compound  system  functional  S–Ga separation averaged over 3 neighbours of the defect's sulfur atom (64-site supercell, single-k-point sampling) [Å]  net spin magnetic moment [Bohr magnetons]
gallium arsenide  (S_As + V_Ga) complex, trigonal C_3v center, charge q = -2  r²SCAN  2.381  0